Computed values

ordered InP0.25As0.75 (space group R3m) ((0001) in-plane biaxial strain of +3%) was studied in PBE+D3(BJ), where its volume equals 29.5 A^3/atom.

InAl2BSb4 (space group P3m1) was studied in MS2 (remark: doubtful: it includes the strain energy of another functional's geometry), where its formation energy per atom equals 0.15 eV/atom.

Within SevenNet-l3i5 (machine-learned potential), Sb3AlAs4 (space group Pmm2) is found to have a G_Hill of 18.50 GPa, a VRH Young's modulus of 46.99 GPa, a Poisson's ratio from the Hill-averaged bulk and shear moduli of 0.270, an isotropic aggregate V_P of 3.213 km s⁻¹, a polycrystalline shear wave velocity of 1.804 km s⁻¹ and a Debye temperature from elastic constants of 203.7 K.

Within r²SCAN+rVV10, ordered TaSi0.5Ge0.5 (space group Immm) is found to have a density of states within about 0.2 eV of the Fermi energy of 0.437 states/eV per atom and a mean Fermi speed of 7.218 10⁵ m/s.

Within DFT (PBEsol), TiSiO4 (space group Cmmm) (uniaxial strain ∥ [001]: +4.5%) (remark: doubtful) is found to have an ε_s of 124.5. Measurements on Ti0.5Si0.5O2 (alloy) find a static permittivity of 23 (sol-gel film calcined at 600 C, 0.5 kHz to 13 MHz, approximate).

rock-salt MnS (at the lattice parameters of MgS) was studied in DFT (PBE), where its average nearest-neighbour interatomic distance equals 2.611 angstrom and its average of the 6 shortest interatomic distances from the Mn site equals 2.611 angstrom.

Within DFT (PBE), Ruddlesden–Popper Li2SrNb2O7 (space group Cmcm) (uniaxial strain ∥ [010]: -1%) is found to have a theoretical band gap E_g of 1.79 eV.

Within DFT (PBE), ordered In0.25Ga0.25Al0.5Sb (space group P-4m2) is found to have a G_Hill of 26.09 GPa, a VRH Young's modulus of 65.50 GPa, an elastic stiffness coefficient c11 of 84.16 GPa, an elastic stiffness coefficient c12 of 17.55 GPa and an elastic stiffness coefficient c13 of 32.33 GPa.